DFT results

| Compound | Theory | Length of the reacting Ga–F bond in the first reactant [Å] | MBO(Ga–F) for the reacting bond in the first reactant | Hirshfeld partial charge on the Ga atom of the first reactant [e] | Length of the hydrogen–oxygen bond that reacts in the second reactant [Å] | MBO(H–O) for the reacting bond in the second reactant |
|---|---|---|---|---|---|---|
| gas-phase conversion of Ga(CH₃O)F₂ to Ga(CH₃O)₂F via protonolysis by CH₃OH with release of HF | ωB97X-D3(BJ) | 1.73 | 1.04 | 0.77 | 0.96 | 0.98 |
| gas-phase conversion of GaF₃ to Ga(CH₃CH₂O)F₂ via protonolysis by CH₃CH₂OH with release of HF | ωB97X-D3(BJ) | 1.73 | 1.06 | 0.83 | 0.96 | 0.98 |